1. Si: the Si(001) surface with 3 Ge and 1 Si added, structure 0aad6d: PBEsol energy relative to the starting structure -0.63 eV